Calculated properties

At the PBEsol on HSE06 geometries level, interstitial As (As<sub>i</sub>) in diamond cubic silicon in Fd-3m (charge 0, spin 1/2, about Cs symmetry, nucleus: Si with 4 Si at 2.31 to 2.36 Å, 3.77 Å from the atom with the most spin, mean of 2 alike) (remark: the isotropic part lacks core polarization) shows an isotropic ²⁹Si hyperfine coupling a of -37.2 MHz and an axial ²⁹Si hyperfine coupling b (A∥ = a + 2b) of -1.39 MHz.

At the HSE level, Ge replacing Si (Ge<sub>Si</sub>) in alpha-quartz silica in P3<sub>2</sub>21 (charge -1, spin 1/2, about C1 symmetry, nucleus: Si with 4 O at 1.60 to 1.64 Å, 2.97 Å from the atom with the most spin) (remark: a lower, rearranged state exists; the isotropic part lacks core polarization) shows an isotropic ²⁹Si hyperfine coupling a of 10.8 MHz and an axial ²⁹Si hyperfine coupling b (A∥ = a + 2b) of -0.54 MHz.

At the r2SCAN on HSE06 geometries level, the C-H pair (C<sub>Si</sub>–H<sub>i</sub>) in 4H-silicon carbide in P6<sub>3</sub>mc (4H polytype, charge 0, spin 1/2, on the hexagonal site of Si, about Cs symmetry, nucleus: Si with 4 C at 1.88 to 1.94 Å, 3.05 Å from the atom with the most spin, mean of 2 alike) (remark: the isotropic part lacks core polarization) shows an isotropic ²⁹Si hyperfine coupling a of -24.3 MHz and an axial ²⁹Si hyperfine coupling b (A∥ = a + 2b) of -1.73 MHz.

According to PBEsol on HSE06 geometries, a N-on-Si antisite defect (N<sub>Si</sub>) in beta-silicon nitride (charge +2, spin 1/2, about Cs symmetry, nucleus: Si with 4 N at 1.72 to 1.73 Å, 1.72 Å from the atom with the most spin, the lower in isotropic coupling's size of 2 such) (remark: the isotropic part lacks core polarization) has an isotropic ²⁹Si hyperfine coupling a of 23.8 MHz and an axial ²⁹Si hyperfine coupling b (A∥ = a + 2b) of 0.77 MHz.

At the HSE level, interstitial Fe in zinc-blende SiGe in F-43m (an ordered alloy, charge 0, spin 1, about Td symmetry, nucleus: Si with 4 Ge at 2.39 to 2.40 Å, 4.61 Å from the atom with the most spin, mean of 12 alike) (remark: the isotropic part lacks core polarization) shows an isotropic ²⁹Si hyperfine coupling a of -2.58 MHz and an axial ²⁹Si hyperfine coupling b (A∥ = a + 2b) of -0.40 MHz.